Within r2SCAN, orthorhombic Ca₂Pd (space group No. 62) is found to have an energy width of the hyperbolic regime of 0.00 eV, a C* of 16, a perceptual lightness L* of 80, an a* of -1, a b* of 16 and a lowest of the three principal plasma energies of 3.05 eV.
Within optB86b-vdW, tetragonal Cd₅Se₄I₂ (space group No. 115) is found to have an average volume per atom of 32 Å³/atom.
Within r²SCAN+rVV10, tetragonal BaMgTe₂ (space group No. 140) is found to have a net magnetic moment μ of 0.0 Bohr magnetons per atom.
tetragonal NaZn₂InTe₄ (space group No. 121) was studied in r²SCAN+rVV10 (remark: without LO-TO splitting), where its highest optical phonon frequency at Γ equals 216 cm⁻¹.
Within PBEsol, harmonic, cubic ZrN is found to have a minimum PBEsol ω_opt at Γ (< 0 if imaginary) of 500 cm⁻¹, an ω_max(Γ) (PBEsol, no NAC) of 500 cm⁻¹, a minimum phonon wavenumber over wave vectors that double the unit cell (DFT-PBEsol, negative when imaginary) of 164 cm⁻¹, a GGA-PBEsol frequency of the leading phonon instability (negative, 0 if absent) of 0 cm⁻¹, a maximum phonon frequency (PBEsol) of 525 cm⁻¹ and an average phonon frequency (PBEsol) of 338 cm⁻¹.
tetragonal Li₃In (space group No. 123) was studied in PBEsol, where its 300 K nanowire resistivity for a square cross section 8 nm on a side equals 20.4 micro-ohm cm.
orthorhombic CuSbTe (space group No. 63) was studied in r²SCAN, for the best-conducting or the mean polarisation, where its lowest plasmon resonance energy (max-conductivity or avg. polarization) equals 16.40 eV.
rhombohedral Cu₂Th₉P₂O₁₆ (space group No. 166) was studied in r2SCAN, where its net magnetic moment μ equals 0.0 Bohr magnetons per atom.
Within PBEsol with the coupling to phonons, orthorhombic Li₄Pb₇ (space group No. 71) is found to have a linear specific heat coefficient of 16.06 mJ/(mol K²).
GaSBr (space group Pnma) was studied in r²SCAN+rVV10, where its ω_max(Γ) without LO-TO splitting equals 367 cm⁻¹, its position of the strongest Raman peak equals 297 cm⁻¹, its Raman scattering efficiency of the strongest peak above 50 cm⁻¹ equals 574.9 10⁻⁹ per cm and steradian, its total Raman scattering efficiency above 50 cm⁻¹ (excluding LO modes) equals 1909.1 10⁻⁹ per cm and steradian and its Raman peak area ratio A_strongest/A_total for non-LO modes above 50 cm⁻¹ equals 30 %.
cubic Sc₃AlN (space group No. 221) (wavelength: 555, thickness: 200) was studied in PBEsol, from the optical spectrum, where its free-carrier plasma frequency ω_p equals 3.07 eV.
hexagonal Li₄Zn₅Si₃ (space group No. 187) was studied in r²SCAN+rVV10, where its energy width of the hyperbolic regime equals 0.00 eV, its C* equals 3, its perceptual lightness L* equals 82, its a* equals -3, its b* equals -2 and its lowest of the three principal plasma energies equals 3.53 eV.
Within r2SCAN, trigonal ordered Na₀.₅Li₀.₅CdSb (space group No. 156) is found to have a net magnetic moment μ of 0.0 Bohr magnetons per atom.
monoclinic KTaOCl₄ (space group No. 12) was studied in r2SCAN, where its net magnetic moment μ equals 0.0 Bohr magnetons per atom.
Within r2SCAN, rhombohedral CaPbSn (space group No. 160) is found to have a mass per unit volume of 6.19 g/cm^3, an E_hull (compound itself excluded from the hull) of 45 meV atom⁻¹, an energy of cohesion of 3.20 eV atom⁻¹ and a D(E_F) of 0.16 per eV per atom.
Within r²SCAN+rVV10, hexagonal NiIr₇ (space group No. 187) is found to have a mass per unit volume of 21.26 g/cm^3, an E_hull (compound itself excluded from the hull) of 36 meV atom⁻¹, an energy of cohesion of 7.23 eV atom⁻¹ and a D(E_F) of 1.03 per eV per atom.
Within HSE06, cubic perovskite CsCaBr₃ is found to have a calculated bandgap energy of 5.6 eV.
hexagonal Sc₂H₂S (space group No. 194) was studied in r2SCAN, where its average volume per atom equals 13 Å³/atom.
A (100)-oriented surface of cubic HgPo (space group No. 225) was studied in r²SCAN+rVV10, where its surface energy σ equals 0.4 J/m².
triclinic LuBi₂ReO₈ (space group No. 1) was studied in r2SCAN, where its ΔE_f equals -2.0 eV atom⁻¹.
monoclinic GaMoO₄ (space group No. 12) was studied in r2SCAN, where its electronic dielectric constant equals 6.69.
Within rev-vdW-DF2, Sn2(BF4)Cl3 (space group P31m) is found to have a ΔE_f of -2.0 eV atom⁻¹.
tetragonal CsAgBr₂ (space group No. 129) was studied in r²SCAN+rVV10, where its ΔE_f equals -1.3 eV atom⁻¹.
Within rev-vdW-DF2, hexagonal HfWSi (space group No. 189) is found to have a calculated bandgap energy of 0.0 eV.
Within r2SCAN, 1T-IrTe₂ is found to have a ΔE_f of -0.3 eV atom⁻¹.
orthorhombic CsHgIBr₂ (space group No. 25) was studied in HSE06, where its calculated bandgap energy equals 2.2 eV.
Within r²SCAN+D4, tetragonal Lu₂C₃Cl₂ (space group No. 139) is found to have an average volume per atom of 19 Å³/atom.
Within r2SCAN, Sr(SCN)2 (space group C2/c) is found to have a ΔE_f of -0.6 eV atom⁻¹.
cubic Li₂TlSb (space group No. 225) was studied in HSE06, where its net magnetic moment μ equals 0.0 Bohr magnetons per atom.
Within r2SCAN, trigonal NaW₃O₉ (space group No. 164) is found to have a spin polarization P of the electric current (P < 0 for minority spin) of 0.0 %, a ħω_p (minimum over directions) of 4.12 eV, a max. eigenvalue of the ω_p tensor of 4.13 eV, a resistivity–mean free path product of 23.0 10⁻¹⁶ Ω m², a best-axis ρλ product of 22.9 10⁻¹⁶ Ω m² and a resistivity scaling figure of merit ρ_0 × λ (worst axis) of 23.2 10⁻¹⁶ Ω m².
tetragonal TaNb₄Te₄ (space group No. 87) (pair: Nb Ta) was studied in a learned potential, in random cells that it relaxed and DFT didn't, where its energy of atomic ordering from a machine-learning force field (MLFF) equals 26 meV atom⁻¹.
cubic Co₂BeSi (space group No. 225) was studied in a learned potential, quasi-harmonic to first order, on a structure that the potential relaxed and DFT didn't, where its α_c (300 K, MLIP) equals 9.2 10⁻⁶/K.